Computed values

PET-OMAD-S (machine-learned potential) run on ordered Ge0.25Si0.75O2 in C2/m, -1% (100) biaxial strain finished: energy relative to the unstrained cell = 2.652 meV/atom, mean in-plane stress, positive in tension = -5.232 GPa
GGA-PBEsol run on In3PAs2 in Imm2 finished: lattice constant a = 4.258 Å, lattice constant b = 12.78 Å, lattice constant c = 6.015 Å, density = 5.331 g/cm³, mean distance to the nearest neighbour = 2.579 Å
PET-OMAD-S (machine-learned potential) run on Mo4O5 in I4/m (remark: doubtful: the cell's symmetry or starting geometry may have kept it from a lower structure) finished: lowest optical phonon at the zone centre (negative if imaginary) = 65.68 cm⁻¹
GGA-PBE run on Cs2YAgF6 in Fm-3m, (110)-plane biaxial strain: +4.5%, cell clamped out of plane finished: energy relative to the unstrained cell = 17.04 meV/atom, mean in-plane stress, positive in tension = 2.584 GPa
MACE-MPA-0 (machine-learned potential) run on Tl2Li2SnS4 in Ibam finished: energy of formation = -0.73 eV/atom
GGA-PBE run on Zn2SSe in R3m, at 3 GPa finished: lowest optical phonon at the zone centre (negative if imaginary) = 59.11 cm⁻¹, mean electronic relative permittivity = 6.561
LAK run on InAlO3 in R3c, lattice fixed to that of ScAlO3 finished: hole mass (harmonic mean over directions) = 2.529 m_e
GGA-PBEsol run on α-Zn3P2 in P42/nmc finished: lattice constant a = 7.986 Å, lattice constant c = 11.22 Å, density = 4.791 g/cm³, mean distance to the nearest neighbour = 2.341 Å; vs experimental value: a = 8.113, c = 11.47 Å (tetragonal, Zn3P2 type (D5_9), single crystal, single-crystal X-ray diffraction), density 4.54 g/cm³ (300 K, X-ray)
GGA-PBEsol run on Cu6TaNbTe8 in P-42m, -1.6% (110) biaxial strain finished: strain normal to the (110) plane = 1.035 %
optB88-vdW run on SnSi2Ge3 in P3m1, ε_[0001] = +2%, uniaxial finished: density of states within about 0.2 eV of the Fermi level = 0.049 states/eV per atom
PBE+D3(BJ) run on MgCd2SnO4 in Amm2, under uniaxial strain of +2% in the [010] direction, other dimensions fixed finished: calculated smallest direct gap = 0.747 eV
GGA-PBEsol run on CoAl2O4 in Fd-3m (remark: doubtful: it includes the strain energy of another functional's geometry) finished: energy of formation = -2.37 eV/atom; vs experimental value: formation enthalpy -1947 kJ/mol (298 K)